| formula | space group | functional | net spin moment [μB per atom] |
|---|---|---|---|
| SrMn2N2 | No. 139 | r²SCAN | 0.00 |
| chromium(II) fluoride | No. 139 | r²SCAN | 0.44 |
| TiTcO4 | P2/c | r²SCAN+U | 0.00 |
| ThUAu4 | P6/mmm | r²SCAN | 0.00 |